Within r2SCAN+rVV10, NbRh (Pmma, orthorhombic) is found to have a density of states within about 0.4 eV of the Fermi level of 0.845 states/eV per atom.

C$_{\mathrm{O}}$ (site 3 of 3) in KBa$_{3}$Nb$_{4}$O$_{12}$ (P4/mmm, tetragonal) (site fraction 1/24) was studied in WC, where its density of states within about 0.4 eV of the Fermi level equals 0.185 states/eV per atom.

Within DFT-PBEsol, FeNi$_{5}$Ga$_{2}$(100) (I4/mmm, tetragonal) (3.7-Å-thick slab) (remark: doubtful) is found to have a density of states within about 0.2 eV of the Fermi level of 0.831 states/eV per atom and a spin polarisation near the Fermi level of -25.91 %.

The (11-20) surface of WMo2Ru3 (P-6m2) (8.2 Å film) was studied in DFT-HSE06 (remark: doubtful: it includes the strain energy of another functional's geometry), where its surface energy equals 2.84 J/m2.

An atomically thin sheet of SiP (silicon phosphide) (R-3m, rhombohedral) (layer count 3) was studied in DFT (LDA), where its ionization energy equals 5.11 eV.

Ti$_{2}$MoAu (Fm-3m, cubic) was studied in PET-OMAD-S (machine-learned potential) (remark: without LO-TO splitting), where its top optical phonon equals 242 cm-1.

Neutral Vac$_{\mathrm{Te}}$ in In$_{2}$AlTe$_{4}$ (I-42m, tetragonal) (vs. pure elements, 28 atoms/cell) was studied in DFT-PBEsol (remark: doubtful: it relaxed to a cell whose proportions differ from the given one's by over 8%), where its defect formation energy equals 0.96 eV.

Pb$_{\mathrm{Nb}}$ (site 2 of 2) in monoclinic Nb$_{6}$C$_{5}$ (C2/m, monoclinic) (site fraction 1/18) was studied in DFT-HSE06, where its density of states within about 0.4 eV of the Fermi level equals 0.287 states/eV per atom.

CoPt$_{3}$Se$_{6}$ (R-3, rhombohedral) was studied in r2SCAN+rVV10, where its volume equals 19.8 Å³/atom.

Within DFT-PBEsol, TiCo$_{2}$Sn(110) (P4/mmm, tetragonal) (4.3-Å-thick slab) is found to have a work function of 4.58 eV.

Within HSEsol, MgHgZnS$_{3}$(010) (Imm2, orthorhombic) (6.0-Å-thick slab) is found to have a calculated band gap of 2.56 eV.

Mg$_{2}$Ir$_{2}$Al(100) (Immm, orthorhombic) (5.8-Å-thick slab) was studied in SevenNet-0 (machine-learned potential), where its surface energy equals 1.36 J/m2.